At the r2SCAN+rVV10 level, Ta4Ni3 (P6/mmm) shows a crystallographic density Dx of 14.80 g/cc, a decomposition energy ΔEd (compound minus competing phases) of 60 meV atom⁻¹, an E_coh of 7.09 eV per atom and an electronic density of states at the Fermi level N(EF) of 0.72 per eV per atom.
According to r2SCAN+rVV10, BaLa2O4 (Fd-3m) has a shear modulus of 26 GPa and an E of 73 GPa.
At the r2SCAN+U level, K2MoF5 (Pnma) shows a volume of 16.6 A^3/atom.
According to r2SCAN, Tb2AlTe (Cmcm) (remark: 4f levels left out) has a theoretical bandgap energy of 0.00 eV.
At the HSE06 level, ZnGeTeO6 (P312) shows a magnetization M of 0.00 μB/atom.
According to r2SCAN+rVV10, SrLa5Se8 (I-4) (remark: 57% if the elements aren't told apart) has a dominant facet family's share of the equilibrium crystal shape (ECS) area of 23 %.
According to r2SCAN+rVV10, manganese nitrate (Pa-3) has a shear modulus of 9 GPa and an E of 25 GPa.
At the HSE06 level, YTiNbO6 (P21/c) shows a theoretical bandgap energy of 4.95 eV.
At the r2SCAN level, CuAl7W12O48 (P1) shows a volume of 15.3 A^3/atom.
According to HSE06 with spin-orbit coupling where it matters, averaged at 300 K, over all directions, CdAlAsSe (R3m) has an average hole effective mass (HSE06) of 0.47 m_0.
According to r2SCAN, Nd5Bi3 (P63/mcm) has a volume of 32.1 A^3/atom.
At the r2SCAN level, CoNi2B (Pnma) shows a volume of 9.2 A^3/atom.
At the r2SCAN level, a (001)-oriented surface of ZnSnAsP (I212121) (remark: may be polar) shows a surface energy γ of 0.96 J m⁻².
According to RPBE, a (110)-oriented surface of Fe2Co3 (I4/mmm) (slab: large) has an adsorption energy of atomic oxygen at the GGA-RPBE level of -0.343 eV.
At the HSE06 level, ScInTe3 (Cmc21) shows a volume of 35.2 A^3/atom.
At the the study of a defect in HSE06 (with r2SCAN's lattice and size correction) level, Cr_Be in BeZnSi2P4 (I-4) shows a donor level below the CBM (HSE06) of 1.57 eV, an EA − E_VBM of the defect (HSE06) of 1.59 eV and a deepest defect level from the nearest band edge (HSE06) of 0.39 eV.
At the r2SCAN level, ilmenite lithium niobate shows a shear modulus of 41 GPa and an E of 106 GPa. Experiment gives LiNbO3 (R3c) a shear modulus of 68 GPa and a Young's modulus of 170 GPa.
At the r2SCAN level, YMn15Ni16 (Fm-3m) shows a shear modulus of 60 GPa and an E of 158 GPa.
At the HSE06+D3 level, InGeTe3 (R-3) shows a formation energy from the elements of -0.24 eV per atom.
According to r2SCAN, a (310)-oriented surface of MgZr4N5 (I4/m) has a surface energy γ of 1.55 J m⁻².
According to r2SCAN, La4RhAu3 (Pmm2) has a volume of 26.8 A^3/atom.
At the r2SCAN level, antiperovskite La3AlN (Pm-3m) shows an α²F-weighted log-average phonon energy from r2SCAN of 13.5 meV, a r2SCAN London penetration depth λL in the clean limit of 71 nm, a ξ_clean (r²SCAN) of 3490 nm and an electron–phonon coupling constant times mean square phonon energy in r2SCAN of 137 meV².
According to r2SCAN, CrNi15Sb4 (P21/m) has a maximum local magnetic moment of 2.82 Bohr magnetons, a magnetization of 0.00 T, an abs((N_↑ − N_↓)/(N_↑ + N_↓)) at EF of 0.00 % and a min(E_non-FM) − EFM of -25 meV per magnetic atom.
At the LDA level, the (010) surface of La2Cu2Ag (Cmmm) shows an E_vac − EF of 3.83 eV.
At the a hydrogen-like model (on r2SCAN+rVV10's band mass) level, Li_i in Ag2CuPTe4 (I-4) (remark: a hydrogen-like estimate) shows an EC − ED of 0.02 eV and a deepest defect level measured from the nearest band edge of 0.02 eV.
According to band alignment (HSE06, as a correction to r2SCAN+rVV10), a (311)-oriented surface of PbTi2O6 (Pbcn) (against: TiO2) (remark: about 0.6 eV less on a face of like energy) has a HSE06 hole injection barrier from rutile TiO2 of 0.23 eV.
At the r2SCAN, against HSE06's band edges level, interstitial Ag in Sr3Ga4O9 (P-1) shows an EC − ED of 0.64 eV, a deepest defect level measured from the nearest band edge of 0.64 eV and an acceptor transition level relative to the valence band maximum of 3.99 eV.
According to r2SCAN, rock salt titanium nitride (Fm-3m) has a surface energy of the most stable facet and termination of 1.52 J m⁻² and a work function of the most stable termination of the lowest-energy surface of 2.74 eV.
According to PBEsol, Hf3SnC (Cmcm) has a crystallographic density Dx of 12.43 g/cc, a decomposition energy ΔEd (compound minus competing phases) of -32 meV atom⁻¹ and an electronic density of states at the Fermi level N(EF) of 0.42 per eV per atom.
According to r2SCAN, HoCuAl (P-62m) has a formation energy from the elements of -0.50 eV per atom.
According to r2SCAN, a (114)-oriented surface of HfTi2Al5 (I4/mmm) has a surface energy γ of 1.74 J m⁻².
According to r2SCAN, OsPt8Ga7Sn8 (F-43m) has a magnetization M of 0.00 μB/atom.